Task: estimate the MACE-MPA-0 (machine-learned potential) result for monoclinic RuCo intermetallic (C2/m) (+2.25% uniaxial strain along [010]).
Answer: volume 12.5 Å³ per atom

Task: estimate the PBE result for trigonal ordered Si$_{0.5}$Ge$_{0.5}$ (P3m1).
Answer: volume 21.9 Å³ per atom